Computed values

formula, space group, case, theory, result
tetragonal ordered Cs₀.₅K₀.₅, No. 123, "(110) surface plane, t_film = 12.2 Å", GGA-PBEsol, mean nearest-neighbour (NN) spacing 4.769 Å; slab thickness between the outermost nuclei 8.310 Å; minimum nearest-neighbour distance 4.707 Å
Ta3Nb, Cmmm, "(010) surface, 7.1 Å film", GGA-PBE, mean nearest-neighbour (NN) spacing 2.807 Å; slab thickness between the outermost nuclei 4.558 Å; minimum nearest-neighbour distance 2.797 Å
monoclinic BaN₂, No. 15, "(010) surface plane, t_film = 6.5 Å", GGA-PBEsol, mean nearest-neighbour (NN) spacing 1.683 Å; slab thickness between the outermost nuclei 5.124 Å; minimum nearest-neighbour distance 1.191 Å
hexagonal Co₃Ir, No. 194, "(0001) surface plane, t_film = 8.2 Å", GGA-PBE, mean nearest-neighbour (NN) spacing 2.484 Å; slab thickness between the outermost nuclei 6.170 Å; minimum nearest-neighbour distance 2.468 Å
tetragonal SnO₂, No. 122, "(110) surface plane, t_film = 6.2 Å", GGA-PBE, mean nearest-neighbour (NN) spacing 2.020 Å; slab thickness between the outermost nuclei 2.604 Å; minimum nearest-neighbour distance 1.977 Å
hexagonal IrCu, No. 187, "(11-20) surface plane, t_film = 6.6 Å", GGA-PBEsol, mean nearest-neighbour (NN) spacing 2.532 Å; slab thickness between the outermost nuclei 5.057 Å; minimum nearest-neighbour distance 2.521 Å
rhombohedral ordered SnS₀.₅Se₀.₅, No. 166, "(11-20) surface plane, t_film = 8.3 Å", GGA-PBEsol, mean nearest-neighbour (NN) spacing 2.668 Å; slab thickness between the outermost nuclei 6.346 Å; minimum nearest-neighbour distance 2.632 Å
niningerite (MgS), -, "(110) surface plane, t_film = 9.2 Å", GGA-PBEsol, mean nearest-neighbour (NN) spacing 2.509 Å; slab thickness between the outermost nuclei 7.416 Å; minimum nearest-neighbour distance 2.447 Å
tetragonal AgCuIn₄, No. 97, "(100) surface plane, t_film = 13.7 Å", GGA-PBE, mean nearest-neighbour (NN) spacing 2.805 Å; slab thickness between the outermost nuclei 12.49 Å; minimum nearest-neighbour distance 2.743 Å
trigonal TaSiC₂, No. 156, "(11-20) surface plane, t_film = 4.8 Å", GGA-PBEsol, mean nearest-neighbour (NN) spacing 1.886 Å; slab thickness between the outermost nuclei 3.343 Å; minimum nearest-neighbour distance 1.806 Å
trigonal ScGe₂SbS₅, No. 156, "freestanding sheet, thickness 1 layer", rev-vdW-DF2, mean nearest-neighbour (NN) spacing 2.640 Å; vertical distance between the top and bottom atoms 12.48 Å; cell parameter a 3.814 Å
rhombohedral ordered Ga₀.₅In₀.₅N, No. 166, "(10-10) surface plane, t_film = 3.6 Å", GGA-PBEsol, mean nearest-neighbour (NN) spacing 2.035 Å; slab thickness between the outermost nuclei 3.636 Å; minimum nearest-neighbour distance 1.919 Å
tungstenite (WS₂), No. 194, "freestanding sheet, thickness 1 layer", rev-vdW-DF2, mean nearest-neighbour (NN) spacing 2.416 Å; vertical distance between the top and bottom atoms 3.155 Å; cell parameter a 3.169 Å
hexagonal HfVN₂, No. 187, "(11-20) surface plane, t_film = 3.6 Å", GGA-PBEsol, mean nearest-neighbour (NN) spacing 1.975 Å; slab thickness between the outermost nuclei 2.308 Å; minimum nearest-neighbour distance 1.956 Å
AuCu, P-6m2, "(11-20) surface, 7.1 Å film", GGA-PBE, mean nearest-neighbour (NN) spacing 2.586 Å; slab thickness between the outermost nuclei 5.740 Å; minimum nearest-neighbour distance 2.515 Å
orthorhombic PtPdSi₂, No. 31, "(100) surface plane, t_film = 5.3 Å", GGA-PBEsol, mean nearest-neighbour (NN) spacing 2.382 Å; slab thickness between the outermost nuclei 3.372 Å; minimum nearest-neighbour distance 2.362 Å